Calculated properties

Crystal & Symmetry & System & Functional & M_tot per cell [μ_B] & Largest atomic spin magnetic moment [μ_B] \\
\hline
MgV2O2F8 & - & neutral vanadium vacancy in a sheet, calculated in a cell of 26 atoms & r2SCAN meta-GGA & 1 & 0.499 \\
cubic ZrV2O7 & Pa-3 & Br-for-O substitution (next to 1 V), 1 out of 28 & MS1 & 0.998 & 0.880 \\